We ran VASP (HSE06 single points, Freysoldt) on three-coordinate oxygen vacancy neighboring silicon in a 4.8 nm HfO$_{2}$ film with a 3 nm SiO$_{2}$ underlayer and found that its binding energy is 0.929 eV, its memory window is 4.70 V, its log10 of the retention time in s is 5.66 and its log10 of the erase time in s is -0.694.